First-principles data

- Ca<sub>4</sub>SiI<sub>3</sub>Br (No. 215): PET-OMAD-S (machine-learned potential) formation energy -1.09 eV per atom
- NbBiAgLiO<sub>6</sub> (No. 146): GGA-PBE formation energy -1.46 eV per atom
- In<sub>2</sub>Sc<sub>2</sub>YN<sub>5</sub> (No. 12): SevenNet-l3i5+D3(BJ) (machine-learned potential) formation energy -1.15 eV per atom
- Co3Re (Imm2): GGA-PBE formation energy 0.07 eV per atom
- GeO<sub>2</sub> (No. 96): DFT-LDA (remark: doubtful: it includes the strain energy of another functional's geometry) formation energy -1.85 eV per atom [experiment: GeO2 (phase not stated): formation enthalpy = -138.7 kcal/mol (crystalline)]
- ordered In<sub>0.5</sub>Ga<sub>0.5</sub>Se<sub>0.5</sub>Te<sub>0.5</sub> (No. 160): r2SCAN+D3(BJ) formation energy -0.54 eV per atom
- ordered Sn<sub>0.5</sub>Ge<sub>0.5</sub>O<sub>2</sub> (No. 47): GGA-PBEsol formation energy -1.70 eV per atom
- Nb<sub>3</sub>Ta<sub>3</sub>PN<sub>5</sub> (No. 5): PET-OMat-S (machine-learned potential) formation energy -0.93 eV per atom
- Ba3CdFe2O6 (C2/m): GGA-PBE formation energy -1.83 eV per atom
- La<sub>2</sub>Li<sub>2</sub>Ge<sub>3</sub> (No. 63): DFT-LDA (remark: doubtful: it includes the strain energy of another functional's geometry) formation energy -0.77 eV per atom
- rhombohedral Al4C3 (R-3m): GGA-PBEsol formation energy -0.10 eV per atom [experiment: formation enthalpy = -208.8 kJ/mol (298.15 K)]
- spinel Fe<sub>2</sub>ZnO<sub>4</sub>: GGA-PBEsol (remark: not the ground state) formation energy -1.27 eV per atom [experiment: formation enthalpy = -281.7 kcal/mol (298 K)]